aluminum nitride (AlN), V_Al–V_N complex, charge +3, spin 3/2, about Cs symmetry, nucleus: Al with 4 N at 1.89 to 1.90 Å, 2.84 Å from the atom with the most spin
functional: r2SCAN on HSE06 geometries
remark: a state with opposed spins is lower; the ground state is unsure
aluminum-27 nuclear quadrupole coupling eQV_zz/h: 1.05 MHz
spin-up minus spin-down electron count in the atom's Voronoi cell: -0.003 electrons

α-alumina (space group #167), point defect Zr_Al, charge 0, spin 1/2, about C1 symmetry, nucleus: Al with 6 O at 1.83 to 1.98 Å, 3.64 Å from the atom with the most spin
functional: HSE06
aluminum-27 nuclear quadrupole coupling eQV_zz/h: -3.16 MHz
asymmetry parameter of the electric-field-gradient (EFG) tensor: 0.82
spin-up minus spin-down electron count in the atom's Voronoi cell: 0.004 electrons
l = 0 projected spin population in the atom's PAW sphere: 0.002 electrons
PAW-sphere p spin population of the atom: 0.001 electrons
d-orbital spin population in the atom's PAW sphere: 0.001 electrons